Zr$_{3}$TaBN$_{3}$ (Cmcm)
functional: r²SCAN
bulk modulus: 271 GPa

HgInP$_{2}$ (mercury indium phosphide) (I-42m)
functional: r2SCAN+rVV10
formation energy: 0.19 eV/atom

Mg$_{3}$Sn$_{3}$Sb$_{2}$I$_{12}$ (P3m1), start: r²SCAN
functional: GW (G0W0@r2SCAN)
calculated band gap: 1.55 eV

Pb$_{18}$PdZr$_{5}$Ti$_{12}$O$_{54}$ (Pm)
functional: r²SCAN
net magnetic moment: 0.00 μB/atom

Sr$_{26}$Zn$_{12}$HfO$_{40}$ (strontium zinc hafnium oxide) (Cm)
functional: r²SCAN
volume: 15.1 Å³/atom

Cr$_{3}$Se$_{4}$ (chromium selenide) (Fd-3m)
functional: r²SCAN
density: 5.27 g/cm³
energy above competing phases: 31 meV/atom
cohesive energy: 3.73 eV/atom
states at Fermi level: 0.28 per eV per atom
lab value: Cr3Se4 (monoclinic, NiAs-related, C2/m): density = 5.818 g/cm³ (X-ray density, X-ray diffraction)

MnB$_{31}$N$_{32}$ (P-43m)
functional: r²SCAN
volume: 6.0 Å³/atom

Bi2In13Se21 (R-3)
functional: r2SCAN+rVV10
volume: 26.4 Å³/atom

CsIr4Al3Sb (P4/nmm)
functional: HSE06
calculated band gap: 0.00 eV

CaCdFeAlO$_{5}$ (P2$_{1}$2$_{1}$2$_{1}$)
functional: HSE06
calculated least direct gap: 3.41 eV

CaHf$_{4}$Nb$_{6}$Sn$_{4}$C$_{8}$ (P2/m)
functional: r²SCAN
volume: 15.9 Å³/atom

intermetallic Fe$_{2}$BeAl$_{3}$ (Fd-3m)
functional: r²SCAN
net magnetic moment: 0.00 μB/atom

NaBa$_{4}$AgAs$_{2}$Te$_{2}$ (Pmmn)
functional: r2SCAN+rVV10
bulk modulus: 37 GPa

Ag$_{2}$Hg$_{2}$SiSe$_{3}$S$_{2}$ (P1)
functional: LDA
formation energy: -0.25 eV/atom

Bi$_{2}$SbSe$_{4}$ (C2/m)
functional: r2SCAN+rVV10
formation energy: -0.25 eV/atom

RbNaGe$_{2}$O$_{5}$ (P2$_{1}$/c)
functional: HSE06
calculated band gap: 4.82 eV